DFT results

Hg₃MgS₄ [No. 160], +2% uniaxial strain along [1-100], other dimensions held | PBEsol+D3 | theoretical band gap 0.17 eV
C₄H₄Cl₂ [No. 2], at 6 GPa | evGW@r2SCAN | theoretical band gap 4.58 eV
Au₃La₃Sb₂AsH₃ [No. 146] | HSE06 | theoretical band gap 0.66 eV
SnMnNa₂Te₄ [No. 81] | DD-PBE0 | theoretical band gap 1.16 eV